PW91 run on Ru3Mn3Ge2 (space group Amm2, No. 38) finished: net magnetic moment μ = 0.93 Bohr magnetons per atom
PBEsol run on SnCdO3 (space group R32, No. 155), (11-20) in-plane biaxial strain of +3% finished: calculated E_gap = 0.20 eV [observed: unstrained SnCdO3 (perovskite): band gap 3.0 eV]
SCAN run on orthorhombic tridymite (SiO2) (space group C2221) (remark: doubtful) finished: hole effective mass m_h* harmonically averaged over directions = 2.422 m_0
GFN1-xTB (tight binding) run on TiZr2SSe5 (space group Cm, No. 8), under 4 GPa pressure (remark: doubtful: it relaxed to a cell whose proportions differ from the given one's by over 8%) finished: average volume per atom = 20.2 Å^3/atom